DFT results

Task: estimate the LAK on r²SCAN geometries result for an H atom (of a hydroxyl; nearest O at 0.974 and 1.80 Å; its O has Zn at 1.99 Å (which has 4 O), Zn at 2.05 Å (4 O), In at 2.50 Å (4 O)) at interstitial H (charge -1; as a hydroxyl; nearest metals Zn at 2.5 Å, Zn at 2.5 Å, In at 2.6 Å, Ga at 2.7 Å and Ga at 2.9 Å) in low-density non-crystalline InGaZnO4 (mass density 5.53 g/cm³) (remark: such values missed their lab check, which had only other elements; a learned potential made the glass; metals trap two of the electrons, and in HSE06 such forms are almost never as stable as charge +1).
Answer: C_Q(²H) 0.261 MHz and EFG asymmetry parameter η 0.04

Q: What does r²SCAN+rVV10 give for bis(cyclopentadienyl)dimethylhafnium adsorbed on a full inhibitor layer of acetylacetone (enol) (bound by Hacac + OH* → C5H7O2* + H2O; 3.3 per nm²) on amorphous HfO2 with 6.7 OH per nm² (1.19 nm² cell) (remark: one patch of a glass that a learned potential made)?
A: The nearest molecule-to-inhibitor H-H distance is 2.21 angstrom, the Hf height of the precursor above the pristine layer's top heavy atom is 2.5 angstrom and the net Bader charge of the adsorbed molecule is 0.00 e.

Q: What does optB88-vdW//rev-vdW-DF2 give for N2H4(ad) → 2 NH2(ad) on Ru(0001) (NH precoverage: 9.8 nm⁻²) (slab area 1.02 × 10⁻¹⁴ cm² per cell) (remark: the same calculation in rev-vdW-DF2 missed its lab check on clean surfaces' barriers; the barrier may be too high, as the path starts above the reactants' lowest state; the layer rearranges into a higher form than its reference, and a lower one may exist)?
A: The coverage-induced shift of the transition-state energy from its clean-surface value, both relative to the gas phase is 1.19 eV.

Task: estimate the r²SCAN+rVV10 result for the reaction O-H* + Hf(NMe2)4 → O-Hf(NMe2)3* + HNMe2 (Hf(NMe2)4 = tetrakis(dimethylamido)hafnium) at a full inhibitor layer of trimethoxy(propyl)silane (bound by Si(nPr)(OMe)3 + H* → SiC5H13O2* + CH4O; 1.8 per nm²) on TiN(111) ending in a complete oxygen layer at the would-be nitrogen sites, with every third O atom bonded to H (1.62 nm² of surface per supercell) (remark: not checked against measurements; a surface atom is drawn up, over an unknown barrier).
Answer: ΔEr for forming the adsorbed products from the non-interacting reactants 0.78 eV

Q: What does ωB97X-D3(BJ) give for gaseous RuO3F (name: fluorotrioxoruthenium)?
A: The Hirshfeld charge on Ru is 1.00 e, the lowest O Hirshfeld atomic charge is -0.26 e, the most positive Hirshfeld charge on a single O atom is -0.25 e, the Hirshfeld charge on F is -0.24 e, the unpaired spin population on ruthenium from Hirshfeld analysis is 0.43 and the lowest Hirshfeld spin population on a single O atom is 0.01.

Task: estimate the r2SCAN result for wurtzite GaN with Lu on 16.7% of the cation sites ((0001) film at 0% biaxial strain, one quasi-random Ga40Lu8N48 cell, single domain) (remark: the same calculation in r2SCAN+rVV10 missed its lab check).
Answer: d33,f along the film normal 4.03 pm/V

Q: What does harmonic transition-state theory on rev-vdW-DF2 give for the reaction AlH3(N(CH3)3)* → AlH3* + N(CH3)3* on Al/Sc-terminated Al3Sc(111) precovered with 16.4 Al per nm² (1.16 nm² cell) (remark: this method missed its lab check on clean surfaces' barriers; the surface itself rearranges; the layer rearranges into a lower form than its reference; only an estimate, as no saddle converged; may be too fast, as any rise to the separated fragments isn't counted)?
A: The log10 kf(200 °C) in s⁻¹ is 7.4, the log10 kf(300 °C) in s⁻¹ is 8.5, the log10 kf(400 °C) in s⁻¹ is 9.3 and the log10 γ at 300 °C, γ = reaction probability per gas-surface collision is 0.0.

Q: What does CCSD(T)//ωB97X-D3(BJ) give for gaseous SiHClI (name: chloroiodosilyl radical)?
A: The adiabatic ionisation energy is 7.53 eV.

Q: What does r2SCAN give for a free-standing 0.55 nm diameter [110] nanowire of Au in Fm-3m (4 atoms per repeat) (remark: this method missed its lab check on elements' work functions)?
A: The work function is 5.26 eV.

Q: What does transition-state theory on rev-vdW-DF2//r²SCAN+rVV10 give for the reaction [C5H7O2]* + HfCl4 → Cl* + [C5H7O2]HfCl3* at a full inhibitor layer of acetylacetone (enol) (bound by Hacac + OH* → C5H7O2* + H2O; 2.0 per nm²), less one molecule per cell, on amorphous TiO2 with 4.1 OH per nm² (1.46 nm² cell, gas at 10 Pa) (remark: not checked against measurements; from a constrained structure, not a true saddle; one patch of a glass that a learned potential made; the product can fall back, so it assumes a further step that takes 1 s; with estimated vibrations)?
A: The log10 of the net rate per site in s⁻¹ at 150 °C, ignoring competing reactions is -5.2, the log10 of the net rate per site in s⁻¹ at 250 °C, ignoring competing reactions is -5.2 and the log10 of the net rate per site in s⁻¹ at 350 °C, ignoring competing reactions is -6.6.

Q: What does LAK on r²SCAN geometries give for diamond-structure Ge (Fd-3m) in which Al replaces 0.463% of the atoms (N_Al = 2.0×10²⁰ cm⁻³) (periodic neutral impurities, r2SCAN lattice of the undoped host, spin-orbit coupling neglected, conduction band minimum taken at the L point) (remark: not checked against measurements)?
A: The v_doped/v_undoped (band velocity at the Fermi surface, supercell folding corrected) is 0.99, the band-unfolding weight on the Fermi surface is 97 %, the Al character of the band at the Fermi surface is 0.6 % and the replaced-atom character of the undoped band at the Fermi surface is 0.5 %.

Task: estimate the HISS result for non-defect O atom near the interface of a-InGa3Zn2O8 with an a-Al2O3 overlayer (5.2 Å into the amorphous Al2O3 from interface 1, total charge +1, reaction: O-H → H on another O, sought towards the channel's middle) (remark: one path at one site in one model; not checked against measurements).
Answer: reverse reaction barrier 1.13 eV

Task: estimate the ωB97M-V/SMD//B3LYP-D4 with 12 explicit outer waters result for the aqueous half-reaction [VO2Cl2]⁻ + H2O + e⁻ ⇌ [VOCl2(OH)2]²⁻ (remark: the method's mean absolute error on like measurements is 0.19 V).
Answer: standard electrode potential relative to the standard hydrogen electrode (SHE) 0.78 V

Q: What does r²SCAN+rVV10 give for a single Ru adatom at a close-packed step of W(110) (remark: the slab's magnetism may be an artefact)?
A: The energy at the lower step edge relative to the terrace is -0.109 eV.

Q: What does r²SCAN+rVV10 give for imidazole adsorbed on bare monoclinic WO3(001) (not dissociated, surface concentration 0.92E14 cm-2)?
A: The E_ads (negative for stable adsorption) is -1.70 eV.

Task: estimate the ωB97M-V//ωB97X-D3(BJ) result for the gas-phase dissociation Me2CO⁺ → CH3C(O)CH2⁺ (rearranged) + H (parent molecule: acetone) (remark: not checked against measurements).
Answer: 0 K dissociation energy 1.27 eV

Q: What does LAK on r²SCAN geometries give for an In atom (bonded to 6 O; 3.41 Å from the defect) at interstitial H (charge -1; as H on metal; nearest metals Zn at 1.6 Å, In at 2.1 Å, Ga at 2.7 Å, Zn at 2.8 Å and In at 3.2 Å) in amorphous InGaZnO_x (In/Ga/Zn molar ratio 2/1/1) (remark: such values missed their lab check, which had only other elements; a learned potential made the glass; usually not the lowest form at this charge)?
A: The C_Q(¹¹⁵In) is 325 MHz.

Q: What does CCSD(T) with measured sublimation enthalpies and rev-vdW-DF2's formation energy of the solid give for the reaction Pt(acac)2(g) + SiH3N(CH3)2(g) → PtSi(s) + 2 CH3C(O)CHCCH2(g) + CH3NCH2(g) + H2(g) + 2 H2O(g) (acac: acetylacetonate)?
A: The ΔrH(298 K) is 1.44 eV.

Task: estimate the PBE0-D3(BJ)//ωB97X-D3(BJ) result for the reaction LaCl2(NCO)(g) + e⁻ → LaCl(NCO)⁻(g) + Cl(g) (remark: not checked against measurements).
Answer: thermodynamic threshold (T = 0 K) 4.04 eV

Q: What does PBEsol on HSE06 geometries give for the C_i-Sn_Si associate in Si (charge +1, spin 1/2, about Cs symmetry, nucleus: Si with 1 C at 1.78 Å and 3 Si at 2.31 to 2.65 Å, 1.78 Å from the atom with the most spin) (remark: sensitive to the k-mesh)?
A: The spin density integrated over the atom's Voronoi cell is 0.007 electrons.

Task: estimate the RPBE//rev-vdW-DF2 result for the elementary step SiClN(C(CH3)(NCH3))(CH3)* → SiN(C(CH3)(NCH3))(CH3)* + Cl* on CsCl-structured RuSi(110) with mixed Ru/Si termination (remark: not checked against measurements).
Answer: reaction energy with each species adsorbed separately 1.01 eV

Task: estimate the LAK with a full core hole on r²SCAN geometries result for an O atom (neighbours Ga at 2.02 Å (which has 4 O), Zn at 2.03 Å (4 O), In at 2.14 Å (5 O), In at 2.15 Å (5 O); 2.39 Å from the defect) at an O vacancy (charge 0; the missing O was bonded to 1 In, 1 Ga and 2 Zn; nearest metals Ga at 1.7 Å, In at 1.8 Å, Zn at 1.9 Å, Zn at 2.8 Å and Zn at 2.9 Å) in amorphous InGaZnO_x (In/Ga/Zn molar ratio 5/1/6) (broadened by 1 eV, energy scale aligned to the experimental peak of ZnO) (remark: not checked against measurements; a learned potential made the glass).
Answer: O K-edge XAS peak cross-section (1st of 3 peaks) 1.16 Mb, σ_abs at O K-edge peak 2 of 3 0.70 Mb and peak absorption cross section σ_peak at the oxygen K edge (3rd peak out of 3) 0.39 Mb

Task: estimate the RPBE + harmonic transition-state theory on rescaled rev-vdW-DF2 geometries and vibrations result for penetration of atomic oxygen into the aluminum-terminated (100) surface of RuAl (1.4 × 10¹⁴ O atoms/cm², migration from the most favorable site no deeper than 2.15 Å to the most favorable one 2.15–4.3 Å deep) (remark: not checked against measurements).
Answer: log₁₀[k(200 °C)/s⁻¹] 3.2, log₁₀[k(300 °C)/s⁻¹] 4.9 and log₁₀[k(400 °C)/s⁻¹] 6.1

Task: estimate the PBEsol + Boltzmann transport result for CsCl-type MgRh (remark: the same calculation in r2SCAN missed its lab check).
Answer: phonon-limited electron mean free path at 295 K, calculated as ρλ divided by the phonon-limited resistivity 15.3 nm and current-weighted mean electron scattering length λ_mfp at 295 K 16.4 nm